Computed values

alpha-GaN, aluminum replacing gallium adjacent to a nitrogen self-interstitial (Al_Ga–N_i), charge +1, spin 1, about Cs symmetry, nucleus: Ga with 4 N at 1.92 to 1.95 Å, 5.44 Å from the atom with the most spin, mean of 2 alike; PBEsol on HSE06 geometries (remark: the isotropic part lacks core polarization); isotropic hyperfine parameter a(⁶⁹Ga): 10.4 MHz; ⁶⁹Ga anisotropic hyperfine parameter b (A∥ = a + 2b): 1.18 MHz